{"formula": "Nd2MnPtO6", "sg": "P21/c", "xc": "r2SCAN+U", "volume [Å³ per atom]": 12.6}